Simulation summary

Q: What does r2SCAN give for the 12 In atoms in amorphous InGaZnO_x (In/Ga/Zn molar ratio 1/4/1) (defect-free, melt-quenched sample 4) (remark: such values missed their lab check, which had only other elements; a learned potential made the glass)?
A: The mean absolute ¹¹⁵In quadrupolar coupling constant C_Q over all sites is 201 MHz, the mean indium-115 quadrupolar coupling magnitude C_Q for the 3 atoms with 5 oxygen nearest neighbours is 247 MHz and the mean indium-115 quadrupolar coupling magnitude C_Q for the 9 atoms with 6 oxygen nearest neighbours is 185 MHz.